At the rev-vdW-DF2 level, the reaction Rh(C2H4)2(acac)* → Rh(CH3C(O)CHC(CH2)O)(C2H4)2* + H* on Rh(111) precovered with 11.4 Al per nm² (1.57 nm² cell, acac: acetylacetonate) (remark: this method missed its lab check on clean surfaces' barriers; the layer has a lower arrangement that the search missed; the barrier may be far too high, as the path may not begin at the reactant's lowest pose; the surface itself rearranges; the search may have missed a lower arrangement of the layer) shows a transition-state energy relative to the gas-phase reactant of -2.65 eV.
At the RPBE//rev-vdW-DF2 level, the dissociation of adsorbed HCOOH into adsorbed HCOO and H on Mo(321) with 1.2 preadsorbed ethylbenzene molecules per nm² (1.67 nm² cell, PhEt: ethylbenzene) (remark: any barrier to entering the layer is left out) shows a transition-state energy relative to the gas-phase reactant of -0.34 eV.
At the r2SCAN+rVV10//rev-vdW-DF2 level, the reaction Ru(PhEt)(chd)* → Ru(chd)* + PhEt* on Ru(10-15) precovered with 5.9 NH per nm² (1.69 nm² cell, PhEt: ethylbenzene, chd: 1,3-cyclohexadiene) (remark: the same calculation in rev-vdW-DF2 missed its lab check on clean surfaces' barriers; the layer rearranges into a higher form than its reference, and a lower one may exist; the search may have missed a lower arrangement of the layer) shows a transition-state energy relative to the gas-phase reactant of -2.95 eV.